DFT results

band alignment (HSE06, as a correction to r2SCAN+rVV10) predicts that the (001) surface of LiCu2TaS4 (P-42m) (against: water) has a HER driving force of conduction-band electrons at pH 7 from HSE06 of 2.44 eV, a band-edge overpotential for oxygen evolution χ(O₂) at pH 7 (HSE06) of -0.80 eV and a min(HER margin, OER margin) at pH = 7 (HSE06, most stable surface) of -0.80 eV. band alignment (HSE06, as a correction to r2SCAN+rVV10) gives the (010) surface plane of GeSi$_{11}$C$_{12}$ (Pm) a HER driving force of conduction-band electrons at pH 7 from HSE06 of 0.88 eV, a band-edge overpotential for oxygen evolution χ(O₂) at pH 7 (HSE06) of 0.97 eV and a min(HER margin, OER margin) at pH = 7 (HSE06, most stable surface) of 0.88 eV. band alignment (HSE06, as a correction to r2SCAN+rVV10) predicts that the (001) surface plane of AsP$_{3}$S$_{6}$ (P2$_{1}$/m) (remark: about 0.5 eV more on a face of like energy) has a HER driving force of conduction-band electrons at pH 7 from HSE06 of 0.87 eV. band alignment (HSE06, as a correction to r2SCAN+rVV10) predicts that the (010) surface plane of Li$_{2}$CdSiSe$_{4}$ (Pmn2$_{1}$) (against: water) has a HER driving force of conduction-band electrons at pH 7 from HSE06 of 0.89 eV, a band-edge overpotential for oxygen evolution χ(O₂) at pH 7 (HSE06) of 1.05 eV and a min(HER margin, OER margin) at pH = 7 (HSE06, most stable surface) of 0.89 eV. band alignment (HSE06, as a correction to r2SCAN+rVV10) predicts that the (110) surface plane of LiInTe$_{2}$ (I$\bar{4}$2d) (against: water) has a HER driving force of conduction-band electrons at pH 7 from HSE06 of 0.48 eV, a band-edge overpotential for oxygen evolution χ(O₂) at pH 7 (HSE06) of 0.76 eV and a min(HER margin, OER margin) at pH = 7 (HSE06, most stable surface) of 0.48 eV.